DFT results

Pt2RhSc [P4/mmm], [100] axis strained uniaxially by -1% | DFT (PBEsol) (remark: without LO-TO splitting) | ω_max(Γ): 247 cm⁻¹